Relaxed structures from a DFT study of these cases:
- an N vacancy with added 2 H near the interface of Al2O3 on Al0.25Ga0.75N(0001)
- an N vacancy near the interface of Al2O3 on Al0.25Ga0.75N(0001)

They can include metastable forms and reference structures, such as a clean host or a free molecule. Learned potentials proposed many of the starting structures, and made any amorphous part.

A periodic cell (Al71Ga56H6N74O79, charge -2, net moment 1 μB), relaxed in r2SCAN:
286
Lattice="11.4785 0 0 -0.4415 11.47 0 -0.3357 -0.4538 23.5157" pbc="T T T"
N 3.503 0.887 0.004
N 5.586 3.181 0.022
N 0.805 10.094 0.049
N 8.733 2.401 0.138
N 2.534 4.002 0.114
N 10.959 4.801 0.103
N 7.852 5.5 0.052
N 0.367 1.685 0.182
N 4.719 6.296 0.186
N 6.929 8.597 0.172
N 3.958 9.335 0.242
N 6.548 0.167 0.301
N 1.747 7.085 0.267
N 10.05 7.848 0.317
N 9.121 10.924 0.318
Al 5.186 1.46 0.718
Ga 2.191 2.18 0.722
Ga 10.489 3.009 0.742
Ga 7.361 3.724 0.68
Ga 4.329 4.469 0.757
Ga 1.23 5.258 0.804
Ga 9.582 6.003 0.807
Ga 6.547 6.766 0.774
Al 3.497 7.577 0.839
Ga 0.366 8.355 0.849
Ga 2.572 10.626 0.755
Ga 10.966 11.344 0.802
Al 8.296 0.724 0.873
Ga 8.676 9.094 0.897
Al 5.676 9.838 0.85
N 8.264 0.682 2.744
N 5.194 1.391 2.655
N 2.175 2.167 2.689
N 10.54 2.969 2.693
N 7.42 3.728 2.669
N 4.33 4.492 2.71
N 6.539 6.797 2.724
N 3.415 7.559 2.723
N 5.68 9.888 2.73
N 2.571 10.668 2.709
N 10.971 11.371 2.741
N 1.259 5.305 2.753
N 9.632 6.014 2.757
N 0.415 8.307 2.787
N 8.744 9.089 2.808
Al 6.529 0.177 3.325
Al 3.465 0.93 3.329
Ga 8.759 2.476 3.344
Ga 5.66 3.199 3.304
Ga 2.567 3.972 3.346
Ga 3.888 9.364 3.347
Ga 0.391 1.696 3.359
Ga 10.971 4.745 3.381
Ga 7.852 5.503 3.354
Ga 4.769 6.281 3.353
Al 1.703 7.044 3.378
Ga 10.092 7.807 3.386
Ga 6.971 8.576 3.403
Ga 0.833 10.116 3.402
Ga 9.189 10.889 3.39
N 6.569 0.157 5.211
N 3.445 0.89 5.233
N 5.682 3.221 5.249
N 0.354 1.715 5.314
N 8.822 2.472 5.296
N 2.575 3.964 5.295
N 10.961 4.701 5.338
N 7.845 5.542 5.303
N 4.824 6.309 5.306
N 1.695 7.03 5.274
N 10.072 7.835 5.334
N 7.023 8.55 5.349
N 3.87 9.383 5.291
N 0.87 10.126 5.346
N 9.216 10.825 5.336
Ga 8.329 0.671 5.907
Ga 5.227 1.424 5.859
Al 10.544 2.95 5.945
Ga 7.45 3.727 5.908
Ga 4.349 4.495 5.894
Ga 9.64 6.022 5.924
Al 6.56 6.796 5.91
Ga 3.459 7.579 5.923
Al 8.768 9.078 5.932
Ga 5.663 9.855 5.912
Al 2.598 10.641 5.945
Ga -0.047 -0.088 5.972
Ga 2.149 2.172 5.972
Ga 1.26 5.245 5.961
Ga 0.386 8.329 5.953
N 5.278 1.442 7.76
N 10.545 2.897 7.849
N 4.302 4.473 7.835
N 6.567 6.787 7.793
N 8.789 9.086 7.825
N 2.634 10.618 7.837
N -0.002 -0.06 7.929
N 8.362 0.694 7.851
N 2.122 2.2 7.941
N 7.491 3.695 7.856
N 1.296 5.212 7.938
N 9.659 6.01 7.865
N 3.469 7.614 7.87
N 0.394 8.325 7.903
N 5.62 9.846 7.854
Al 8.795 2.435 8.445
Ga 5.679 3.209 8.423
Ga 4.788 6.279 8.415
Ga 6.997 8.596 8.445
Ga 6.577 0.17 8.454
Al 0.386 1.684 8.549
Al 2.609 3.933 8.503
Ga 10.946 4.71 8.504
Ga 7.88 5.51 8.471
Ga 1.718 7.047 8.516
Ga 10.101 7.792 8.515
Al 3.887 9.371 8.497
Ga 9.25 10.871 8.498
Ga 0.894 10.113 8.565
Ga 3.563 0.94 8.652
N 8.795 2.451 10.327
N 4.788 6.232 10.328
N 6.561 0.144 10.384
N 5.623 3.208 10.361
N 2.659 3.938 10.431
N 7.839 5.5 10.421
N 6.966 8.649 10.379
N 3.871 9.363 10.398
N 9.265 10.858 10.442
N 0.272 1.696 10.487
N 10.895 4.69 10.475
N 1.715 7.022 10.489
N 10.094 7.751 10.466
N 0.927 10.063 10.541
Ga 4.992 1.347 10.808
Ga 7.405 3.665 10.894
Ga 1.249 5.202 10.898
Ga 8.31 0.659 11.03
Al 10.45 2.937 11.038
Al 4.417 4.501 10.985
Ga 6.52 6.819 10.962
Ga 3.526 7.54 11.008
Ga 8.768 9.093 10.997
Al 5.625 9.888 10.979
Ga -0.018 -0.178 11.187
Ga 1.988 2.259 11.204
Ga 9.56 5.995 11.175
Ga 0.372 8.265 11.152
Al 2.618 10.531 11.319
H 2.526 0.795 11.528
H 4.454 0.057 11.769
H 8.373 0.69 12.569
O 7.345 3.332 12.741
O 4.825 4.795 12.712
O 1.112 5.09 12.729
O 6.612 7.254 12.74
O 5.414 9.763 12.727
O 3.858 7.36 12.823
O 9.057 8.955 12.833
O 4.577 2.173 12.862
O 10.376 3.026 12.872
O 9.027 6.097 13.024
O -0.264 10.76 13.013
O 1.75 2.603 13.086
O 0.22 7.932 13.077
O 2.52 10.521 13.137
Al 5.686 3.396 13.541
Al 8.158 7.627 13.553
Al 8.761 2.848 13.726
Al 0.429 3.694 13.722
Al 5.312 8.168 13.696
Al 4.23 10.637 13.746
Al 0.817 6.442 13.811
Al 3.962 5.882 13.886
Al 10.56 9.231 13.943
Al 3.228 2.34 14.018
Al 1.127 11.171 14.236
O 8.63 1.296 14.632
O -0.374 5.361 14.627
O 2.354 6.202 14.709
O 5.474 0.386 14.756
O 3.997 3.83 14.836
Al 9.31 5.694 14.814
O 6.965 8.502 14.761
O 4.307 9.256 14.868
O 2.994 0.866 15.034
O 5.09 6.701 14.958
O 9.59 7.588 15.015
O 0.381 0.814 15.074
O 6.559 2.937 15.083
O 8.981 3.936 15.056
O 9.434 10.197 15.121
O 0.691 9.686 15.18
Al 10.115 0.452 15.265
Al 6.967 1.087 15.391
O 0.803 3.389 15.451
O 7.52 5.841 15.551
Al 7.967 9.525 15.837
Al 6.489 7.21 16.025
Al 7.448 4.129 16.176
Al 4.43 0.784 16.293
Al -0.137 4.753 16.377
O 7.208 10.994 16.378
Al 0.515 1.934 16.548
Al 2.309 6.385 16.464
Al 4.017 9.034 16.542
Al 4.318 3.955 16.582
O 10.264 1.282 16.793
O 9.727 5.688 16.841
O 2.484 8.132 16.757
Al 0.961 9.147 16.807
Al 9.629 7.48 16.916
O 6.094 1.329 16.996
O 0.701 6.155 16.953
O 7.968 8.173 17.004
O 3.806 2.34 17.104
O 5.904 4.463 17.248
O 5.29 7.949 17.23
O 3.242 5.176 17.345
O 10.785 8.785 17.329
O 3.899 10.681 17.259
O -0.258 3.409 17.578
O 8.443 3.704 17.67
Al 7.117 0.291 17.893
O 1.48 1.341 17.992
Al 9.567 2.39 17.957
O 1.556 9.835 18.389
O 8.437 1.101 18.638
Al 9.057 5.248 18.564
Al 3.264 2.263 18.788
O 9.708 7.123 18.883
Al 5.051 7.592 18.949
Al 10.249 9.207 19
Al 1.494 -0.057 19.111
Al 5.876 4.559 19.071
O 5.864 10.709 19.059
O 2.085 3.601 19.208
O 8.654 10.03 19.201
Al 4.045 10.586 19.18
O -0.657 10.929 19.194
Al 0.252 3.351 19.341
Al 2.907 5.235 19.258
O 4.638 5.933 19.342
O 3.727 8.743 19.255
O 3.384 0.555 19.448
O 1.68 6.577 19.384
Al 9.805 0.387 19.549
O 10.508 2.062 19.491
O 4.777 3.198 19.529
O 10.625 4.844 19.511
Al 1.934 8.381 19.532
O 7.517 5.134 19.582
Al -0.189 6.578 19.688
Al 7.076 9.622 19.712
O 6.487 8.02 19.798
O 0.112 8.437 19.957
O 1.572 -0.324 21.018
O 6.709 1.998 21.204
O 0.534 3.512 21.215
O 3.027 5.04 21.177
O 3.969 10.545 21.169
O 9.266 0.523 21.279
O 2.045 8.607 21.345
O 3.398 2.209 21.427
Al 5.22 2.851 21.424
O 5.786 4.678 21.412
Al 3.177 0.388 21.549
O 8.926 3.77 21.465
Al 7.585 5.052 21.519
O 10.821 6.294 21.457
O 7.209 9.691 21.484
O 8.015 6.851 21.594
O 4.814 7.57 21.585
O 10.001 9.201 21.599
Al 0.466 9.529 21.626
Al 10.586 4.47 21.706
Al 6.619 7.999 21.747
Al 8.328 2.041 21.761
Al 2.227 3.553 21.753
Al 4.461 5.819 21.834
Al 3.669 8.938 21.897
Al 9.627 7.461 22.01
Al 8.729 10.396 22.02
H 0.029 1.207 22.676
H 6.243 -0.305 22.792
H 1.373 6.651 22.762

A periodic cell (Al71Ga56H6N74O79, charge -2, net moment 1 μB), relaxed in r2SCAN:
286
Lattice="11.4785 0 0 -0.4415 11.47 0 -0.3357 -0.4538 23.5157" pbc="T T T"
N 3.496 0.888 0.007
N 5.583 3.181 0.029
N 0.8 10.095 0.049
N 8.729 2.401 0.141
N 2.531 4.002 0.115
N 10.954 4.8 0.099
N 7.849 5.5 0.057
N 0.361 1.685 0.182
N 4.718 6.296 0.183
N 6.927 8.597 0.173
N 3.954 9.336 0.241
N 6.543 0.168 0.301
N 1.742 7.085 0.263
N 10.045 7.848 0.315
N 9.116 10.924 0.316
Al 5.181 1.46 0.72
Ga 2.187 2.181 0.721
Ga 10.484 3.011 0.741
Ga 7.356 3.723 0.683
Ga 4.326 4.47 0.756
Ga 1.224 5.258 0.799
Ga 9.579 6.003 0.804
Ga 6.543 6.767 0.773
Al 3.494 7.577 0.833
Ga 0.36 8.354 0.844
Al 5.672 9.84 0.85
Ga 2.569 10.626 0.752
Ga 10.959 11.344 0.799
Al 8.29 0.723 0.873
Ga 8.673 9.094 0.895
N 8.255 0.682 2.745
N 5.185 1.391 2.655
N 2.166 2.167 2.686
N 10.531 2.969 2.69
N 7.413 3.727 2.671
N 4.326 4.491 2.708
N 1.251 5.303 2.746
N 6.533 6.798 2.722
N 3.408 7.557 2.715
N 5.674 9.89 2.728
N 2.562 10.666 2.704
N 10.961 11.372 2.735
N 9.624 6.014 2.752
N 0.406 8.305 2.779
N 8.737 9.089 2.805
Al 6.518 0.178 3.332
Al 3.456 0.929 3.33
Ga 8.75 2.474 3.348
Ga 5.651 3.195 3.31
Ga 2.561 3.972 3.344
Ga 3.882 9.362 3.341
Ga 0.383 1.696 3.358
Ga 10.964 4.745 3.378
Ga 7.844 5.502 3.355
Ga 4.762 6.282 3.351
Al 1.696 7.044 3.372
Ga 10.083 7.806 3.384
Ga 6.963 8.579 3.405
Ga 0.821 10.115 3.395
Ga 9.179 10.89 3.392
N 6.552 0.162 5.216
N 3.43 0.887 5.228
N 0.344 1.716 5.306
N 8.811 2.472 5.295
N 5.669 3.215 5.25
N 2.566 3.966 5.285
N 10.95 4.701 5.328
N 7.833 5.54 5.3
N 4.815 6.31 5.298
N 1.684 7.031 5.262
N 10.057 7.834 5.326
N 7.012 8.554 5.346
N 3.862 9.379 5.277
N 0.849 10.122 5.328
N 9.202 10.83 5.334
Ga 8.312 0.672 5.919
Ga 5.204 1.421 5.885
Al 10.535 2.95 5.946
Ga 7.437 3.724 5.915
Ga 4.342 4.496 5.893
Ga 9.629 6.021 5.923
Al 6.55 6.799 5.91
Ga 3.448 7.579 5.921
Ga 0.373 8.326 5.948
Al 8.756 9.081 5.934
Ga 5.649 9.86 5.92
Al 2.58 10.629 5.931
Ga -0.058 -0.087 5.973
Ga 2.141 2.173 5.975
Ga 1.249 5.247 5.955
N 5.233 1.438 7.787
N 10.538 2.899 7.844
N 4.301 4.481 7.822
N 6.561 6.795 7.789
N 8.778 9.092 7.823
N 2.602 10.575 7.799
N -0.014 -0.057 7.921
N 8.339 0.697 7.858
N 2.113 2.212 7.926
N 7.478 3.692 7.855
N 1.28 5.218 7.916
N 9.645 6.008 7.857
N 3.457 7.606 7.86
N 0.372 8.312 7.887
N 5.604 9.852 7.855
Ga 5.66 3.204 8.441
Ga 4.781 6.284 8.416
Ga 6.544 0.183 8.486
Al 8.79 2.438 8.452
Al 2.603 3.951 8.495
Ga 10.938 4.711 8.504
Ga 7.866 5.511 8.469
Ga 1.705 7.047 8.517
Ga 10.083 7.79 8.513
Ga 6.983 8.608 8.45
Al 3.865 9.366 8.499
Ga 9.238 10.881 8.507
Al 0.392 1.688 8.554
Ga 0.874 10.099 8.561
Ga 3.504 0.892 8.69
N 8.814 2.46 10.331
N 4.793 6.259 10.323
N 6.519 0.18 10.407
N 5.637 3.248 10.367
N 2.664 4.024 10.395
N 7.835 5.516 10.413
N 6.957 8.675 10.38
N 3.854 9.35 10.394
N 9.261 10.881 10.446
N 0.333 1.715 10.477
N 10.892 4.699 10.471
N 1.698 7.03 10.483
N 10.065 7.748 10.459
N 0.875 10.012 10.521
Ga 4.897 1.429 10.906
Ga 7.421 3.678 10.89
Ga 1.247 5.21 10.897
Ga 8.287 0.673 11.032
Al 10.491 2.93 11.032
Al 4.419 4.535 10.975
Ga 6.519 6.841 10.956
Ga 3.512 7.542 11.018
Ga 8.761 9.114 10.995
Al 5.594 9.91 10.98
Ga 2.17 2.223 11.149
Ga 0.343 8.253 11.142
Ga 0.01 -0.154 11.175
Ga 9.552 5.996 11.168
Al 2.575 10.542 11.285
H 2.364 0.642 11.554
H 4.416 0.065 11.768
H 8.371 0.712 12.571
O 7.398 3.365 12.745
O 4.84 4.787 12.709
O 1.118 5.096 12.732
O 6.61 7.251 12.739
O 5.397 9.745 12.726
O 3.843 7.32 12.83
O 9.053 8.961 12.831
O 10.416 3.02 12.871
O 4.677 2.158 12.97
O 9.031 6.103 13.017
O -0.264 10.766 13.006
O 1.819 2.612 13.069
O 0.207 7.931 13.069
O 2.519 10.482 13.142
Al 5.753 3.429 13.536
Al 8.154 7.632 13.549
Al 8.806 2.85 13.724
Al 0.484 3.669 13.7
Al 5.291 8.146 13.691
Al 4.219 10.62 13.746
Al 0.817 6.449 13.81
Al 3.952 5.837 13.914
Al 10.562 9.244 13.927
Al 3.269 2.359 14.032
Al 1.141 11.168 14.215
O 8.645 1.304 14.638
O -0.37 5.389 14.643
O 2.339 6.215 14.731
O 5.494 0.341 14.778
Al 9.315 5.7 14.803
O 6.961 8.499 14.762
O 3.968 3.904 14.851
O 4.296 9.233 14.87
O 3.016 0.874 15.036
O 5.09 6.687 14.961
O 9.576 7.59 15.018
O 0.395 0.815 15.069
O 6.565 2.95 15.097
O 9.001 3.94 15.061
O 9.438 10.196 15.118
O 0.692 9.691 15.18
Al 10.128 0.449 15.263
Al 6.974 1.087 15.386
O 0.802 3.391 15.445
O 7.525 5.84 15.549
Al 7.969 9.523 15.83
Al 6.485 7.206 16.02
Al 7.463 4.133 16.18
Al 4.444 0.777 16.286
Al -0.143 4.752 16.371
O 7.228 10.997 16.384
Al 0.525 1.934 16.539
Al 2.295 6.382 16.482
Al 4.012 9.027 16.542
Al 4.325 3.977 16.587
O 10.28 1.273 16.797
O 2.475 8.13 16.78
Al 0.961 9.156 16.806
O 9.723 5.693 16.857
Al 9.621 7.482 16.912
O 6.103 1.329 16.997
O 0.701 6.127 17.004
O 7.965 8.18 17.012
O 3.82 2.352 17.094
O 5.285 7.942 17.234
O 5.913 4.477 17.258
O 10.788 8.779 17.332
O 3.901 10.675 17.264
O 3.25 5.189 17.368
O -0.257 3.407 17.578
O 8.449 3.7 17.678
Al 7.126 0.292 17.891
O 1.495 1.35 17.993
Al 9.577 2.386 17.954
O 1.558 9.842 18.393
O 8.443 1.102 18.642
Al 9.06 5.248 18.568
Al 3.257 2.261 18.769
O 9.709 7.129 18.899
Al 5.051 7.591 18.951
Al 10.25 9.202 18.999
Al 1.496 -0.053 19.111
Al 5.878 4.559 19.075
O 5.868 10.711 19.06
O 2.088 3.601 19.217
O 8.659 10.03 19.217
Al 4.048 10.59 19.175
O -0.654 10.928 19.193
Al 0.256 3.35 19.338
Al 2.909 5.236 19.264
O 3.731 8.746 19.27
O 4.643 5.935 19.369
O 1.687 6.582 19.406
O 3.387 0.559 19.454
O 10.516 2.059 19.494
O 4.776 3.199 19.533
O 10.625 4.84 19.525
Al 1.937 8.386 19.532
Al 9.81 0.386 19.551
O 7.519 5.132 19.59
Al -0.183 6.579 19.684
Al 7.076 9.62 19.709
O 6.487 8.019 19.803
O 0.115 8.442 19.962
O 1.57 -0.318 21.022
O 6.705 1.993 21.212
O 0.534 3.506 21.22
O 3.026 5.038 21.186
O 3.973 10.551 21.175
O 9.27 0.525 21.284
O 2.044 8.615 21.349
O 3.401 2.209 21.439
Al 5.217 2.85 21.418
O 5.788 4.673 21.422
Al 3.178 0.39 21.546
O 8.923 3.768 21.47
Al 7.584 5.05 21.52
O 10.824 6.296 21.459
O 7.205 9.692 21.485
O 8.013 6.85 21.6
O 4.816 7.573 21.594
O 10.001 9.201 21.605
Al 0.465 9.531 21.622
Al 10.586 4.47 21.693
Al 6.619 8 21.747
Al 8.325 2.04 21.762
Al 2.228 3.551 21.753
Al 4.463 5.82 21.826
Al 3.67 8.943 21.893
Al 9.626 7.461 22.005
Al 8.726 10.396 22.016
H 0.024 1.21 22.677
H 6.237 -0.302 22.791
H 1.367 6.649 22.758

A periodic cell (Al71Ga56H6N74O79, charge -1), relaxed in r2SCAN:
286
Lattice="11.4785 0 0 -0.4415 11.47 0 -0.3357 -0.4538 23.5157" pbc="T T T"
N 3.494 0.887 0.01
N 5.58 3.181 0.033
N 8.729 2.401 0.144
N 2.529 4.002 0.117
N 10.952 4.799 0.108
N 7.847 5.5 0.061
N 0.8 10.092 0.057
N 0.361 1.683 0.189
N 4.713 6.295 0.196
N 6.924 8.595 0.178
N 3.951 9.333 0.248
N 6.542 0.166 0.306
N 1.74 7.085 0.276
N 10.044 7.846 0.324
N 9.117 10.922 0.322
Al 5.18 1.46 0.72
Ga 2.186 2.181 0.722
Ga 10.483 3.009 0.745
Ga 7.355 3.723 0.681
Ga 4.323 4.469 0.76
Ga 1.223 5.257 0.805
Ga 9.576 6.002 0.809
Ga 6.541 6.766 0.777
Al 3.491 7.577 0.844
Ga 2.568 10.625 0.756
Ga 10.96 11.341 0.803
Al 8.291 0.722 0.874
Ga 0.359 8.354 0.853
Ga 8.67 9.093 0.899
Al 5.669 9.838 0.853
N 8.259 0.683 2.747
N 5.187 1.393 2.659
N 2.167 2.169 2.691
N 10.534 2.97 2.697
N 7.415 3.73 2.672
N 4.324 4.494 2.715
N 6.533 6.798 2.729
N 3.408 7.561 2.73
N 5.673 9.889 2.734
N 2.565 10.669 2.712
N 10.966 11.371 2.744
N 1.252 5.306 2.755
N 9.627 6.015 2.76
N 0.408 8.309 2.792
N 8.738 9.09 2.812
Al 6.523 0.179 3.325
Al 3.458 0.932 3.33
Ga 8.752 2.477 3.344
Ga 5.653 3.2 3.303
Ga 2.561 3.974 3.346
Ga 3.881 9.367 3.35
Ga 0.384 1.698 3.358
Ga 10.965 4.747 3.382
Ga 7.846 5.504 3.355
Ga 4.763 6.284 3.354
Al 1.696 7.046 3.381
Ga 10.085 7.808 3.386
Ga 6.965 8.578 3.404
Ga 0.828 10.118 3.405
Ga 9.183 10.89 3.39
N 6.562 0.162 5.212
N 3.437 0.897 5.234
N 5.674 3.228 5.248
N 0.346 1.718 5.312
N 8.814 2.477 5.296
N 2.566 3.969 5.294
N 10.954 4.706 5.338
N 7.839 5.546 5.303
N 4.816 6.313 5.307
N 1.687 7.034 5.277
N 10.066 7.839 5.334
N 7.016 8.555 5.349
N 3.861 9.389 5.295
N 0.864 10.13 5.348
N 9.21 10.831 5.336
Ga 8.322 0.676 5.907
Ga 5.221 1.43 5.857
Al 10.536 2.955 5.943
Ga 7.442 3.732 5.907
Ga 4.341 4.499 5.892
Ga 9.633 6.026 5.923
Al 6.554 6.801 5.909
Ga 3.453 7.584 5.922
Al 8.761 9.083 5.931
Ga 5.657 9.862 5.912
Al 2.591 10.65 5.949
Ga -0.054 -0.085 5.972
Ga 2.14 2.177 5.97
Ga 1.252 5.248 5.96
Ga 0.379 8.334 5.952
N 5.273 1.451 7.757
N 10.537 2.903 7.847
N 4.292 4.48 7.831
N 6.56 6.793 7.793
N 8.783 9.091 7.824
N 2.627 10.634 7.844
N -0.01 -0.057 7.927
N 8.355 0.699 7.85
N 2.111 2.206 7.935
N 7.483 3.703 7.852
N 1.287 5.217 7.937
N 9.651 6.017 7.862
N 3.462 7.621 7.869
N 0.388 8.331 7.901
N 5.616 9.855 7.851
Al 8.785 2.443 8.446
Ga 5.671 3.218 8.421
Ga 4.781 6.284 8.414
Ga 6.989 8.604 8.444
Ga 6.57 0.18 8.454
Al 0.375 1.688 8.546
Al 2.6 3.937 8.499
Ga 10.935 4.715 8.502
Ga 7.872 5.516 8.469
Ga 1.711 7.052 8.513
Ga 10.094 7.798 8.512
Al 3.881 9.382 8.493
Ga 9.242 10.877 8.499
Ga 3.561 0.962 8.65
Ga 0.886 10.119 8.564
N 8.781 2.461 10.326
N 4.779 6.236 10.328
N 6.553 0.158 10.384
N 5.613 3.221 10.354
N 2.646 3.933 10.426
N 7.831 5.508 10.417
N 6.958 8.658 10.376
N 3.866 9.373 10.389
N 9.257 10.863 10.442
N 0.256 1.697 10.483
N 10.886 4.695 10.469
N 1.711 7.024 10.484
N 10.089 7.756 10.461
N 0.921 10.065 10.539
Ga 4.994 1.363 10.825
Ga 7.392 3.675 10.901
Ga 1.24 5.203 10.895
Ga 8.303 0.669 11.033
Al 10.435 2.943 11.041
Al 4.401 4.503 10.988
Ga 6.514 6.828 10.959
Ga 3.523 7.554 10.991
Ga 8.761 9.099 10.998
Al 5.62 9.901 10.977
Ga 0.366 8.266 11.149
Ga -0.027 -0.177 11.193
Ga 1.965 2.258 11.2
Ga 9.553 6 11.171
Al 2.611 10.523 11.328
H 2.509 0.794 11.526
H 4.431 0.045 11.746
H 8.368 0.698 12.569
O 7.319 3.346 12.742
O 4.782 4.798 12.722
O 1.103 5.08 12.721
O 6.616 7.265 12.735
O 5.419 9.792 12.726
O 4.571 2.162 12.802
O 3.868 7.415 12.804
O 9.061 8.954 12.829
O 10.362 3.027 12.87
O 9.029 6.096 13.015
O -0.265 10.755 13.011
O 1.748 2.592 13.08
O 0.222 7.923 13.063
O 2.515 10.504 13.135
Al 5.653 3.392 13.566
Al 8.165 7.627 13.552
Al 8.737 2.849 13.732
Al 0.422 3.685 13.722
Al 5.336 8.204 13.695
Al 3.967 5.955 13.845
Al 0.815 6.433 13.805
Al 4.222 10.649 13.753
Al 10.56 9.223 13.949
Al 3.232 2.292 13.995
Al 1.125 11.152 14.242
O 8.637 1.287 14.626
O -0.373 5.356 14.621
O 5.473 0.406 14.749
O 2.37 6.19 14.685
O 4.055 3.71 14.837
Al 9.313 5.69 14.81
O 6.972 8.508 14.757
O 5.093 6.719 14.944
O 4.32 9.271 14.871
O 3 0.828 15.019
O 9.593 7.584 15.008
O 0.388 0.799 15.085
O 6.597 2.925 15.074
O 8.99 3.937 15.057
O 9.435 10.194 15.123
O 0.682 9.659 15.173
Al 10.119 0.45 15.266
Al 6.975 1.085 15.393
O 0.798 3.38 15.449
O 7.52 5.839 15.548
Al 7.969 9.529 15.84
Al 6.493 7.212 16.022
Al 7.455 4.125 16.175
Al 4.433 0.777 16.297
Al -0.135 4.749 16.375
Al 2.325 6.374 16.446
O 7.205 10.994 16.381
Al 4.022 9.033 16.542
Al 0.514 1.93 16.555
Al 4.32 3.916 16.582
O 2.494 8.123 16.744
O 10.262 1.285 16.793
O 9.732 5.687 16.843
Al 0.961 9.124 16.804
O 0.712 6.159 16.922
Al 9.628 7.475 16.914
O 6.093 1.329 16.995
O 7.969 8.17 17
O 3.793 2.313 17.119
O 5.903 4.444 17.24
O 5.292 7.944 17.23
O 3.242 5.151 17.327
O 10.783 8.777 17.331
O 3.9 10.676 17.265
O -0.253 3.41 17.583
O 8.445 3.704 17.673
Al 7.112 0.291 17.897
O 1.474 1.338 18.006
Al 9.565 2.387 17.96
O 1.551 9.821 18.387
O 8.435 1.098 18.642
Al 9.056 5.246 18.567
Al 3.253 2.25 18.8
O 9.705 7.118 18.888
Al 5.049 7.586 18.948
Al 10.245 9.201 18.999
Al 1.49 -0.07 19.112
Al 5.872 4.551 19.06
O 5.861 10.707 19.064
O 2.084 3.596 19.22
O 8.651 10.024 19.21
Al 4.043 10.579 19.185
O -0.661 10.922 19.197
Al 0.249 3.345 19.346
Al 2.904 5.229 19.253
O 4.634 5.925 19.332
O 3.724 8.736 19.261
O 1.671 6.57 19.378
O 3.377 0.543 19.462
O 10.504 2.058 19.496
O 4.774 3.193 19.533
O 10.621 4.84 19.523
Al 1.93 8.373 19.535
Al 9.802 0.383 19.553
O 7.509 5.129 19.583
Al -0.196 6.575 19.698
Al 7.071 9.619 19.716
O 6.481 8.017 19.804
O 0.106 8.433 19.965
O 1.566 -0.333 21.025
O 6.702 1.994 21.216
O 0.528 3.505 21.224
O 3.022 5.042 21.181
O 3.966 10.538 21.179
O 9.264 0.521 21.285
O 3.394 2.206 21.433
Al 5.215 2.851 21.42
O 5.78 4.676 21.425
O 2.038 8.597 21.351
Al 3.172 0.382 21.547
O 8.918 3.769 21.473
Al 7.577 5.049 21.517
O 10.817 6.292 21.467
O 7.204 9.687 21.49
O 8.01 6.846 21.601
O 4.811 7.564 21.594
O 9.998 9.196 21.611
Al 0.461 9.522 21.628
Al 10.58 4.466 21.704
Al 6.614 7.995 21.749
Al 8.323 2.038 21.764
Al 2.224 3.552 21.752
Al 4.455 5.816 21.842
Al 3.663 8.932 21.899
Al 9.62 7.458 22.015
Al 8.725 10.393 22.021
H 0.022 1.206 22.683
H 6.237 -0.306 22.796
H 1.367 6.652 22.77
